First-principles data

formula; symmetry; system; functional; remark; isotropic part of the ²⁹Si hyperfine tensor [MHz]; silicon-29 dipolar hyperfine coupling constant (A∥ − A_iso)/2 [MHz]
4H-SiC; -; interstitial Ti atom, 4H polytype, charge +2, spin 1, about C3v symmetry, nucleus: Si with 4 C at 1.88 Å, 3.95 Å from the atom with the most spin, mean of 3 alike; DD-PBE0 on HSE06 geometries; the isotropic part lacks core polarization; 4.32; 0.18
diamond cubic Si; Fd-3m, cubic; pair made of a substitutional In dopant and an interstitial O atom, charge 0, spin 1/2, about Cs symmetry, nucleus: Si with 1 O at 1.62 Å, 2 Si at 2.30 Å and 1 In at 2.65 Å, with the most spin; r2SCAN on HSE06 geometries; the isotropic part lacks core polarization; -122; -33.9
beta-Si3N4; -; pair made of a substitutional P impurity at the Si site and the N vacancy, charge -3, spin 1/2, on the N site with 3 Si at a mean 1.74 Å, about Cs symmetry, nucleus: Si with 4 N at 1.62 to 1.77 Å, 3.41 Å from the atom with the most spin; HSE06; "its atoms moved far from the named sites; the isotropic part lacks core polarization"; 7.88; -0.40
alpha-quartz SiO2; -; pair made of a substitutional As impurity at the Si site and an interstitial F atom, charge -1, spin 1/2, about C1 symmetry, nucleus: Si with 4 O at 1.60 to 1.63 Å, 3.07 Å from the atom with the most spin; HSE06; "this charge is never the stable one; the isotropic part lacks core polarization"; -7.74; -1.80